Computed values

diamond (Fd-3m) with Sn on 0.781% of the C sites (1.4×10²¹ cm⁻³), periodic array of neutral dopants, at the undoped r2SCAN lattice, no spin-orbit coupling; HSE06 on r²SCAN geometries (remark: not checked against measurements); M_rms·V_cell for dopant scattering of electrons (q = 0.88 Å⁻¹, states 0.00 eV from E_c): 15 eV Å³
O-substituted 2H-MoS2 (P63/mmc, 2.08% of S replaced, N_O = 7.7×10²⁰ cm⁻³), bulk layered crystal, periodic array of neutral dopants, at the undoped r2SCAN+rVV10 lattice, no spin-orbit coupling; TASK on r²SCAN+rVV10 geometries (remark: not checked against measurements); M_rms·V_cell for dopant scattering of electrons (q = 1.32 Å⁻¹, states 0.00 eV from E_c): 39 eV Å³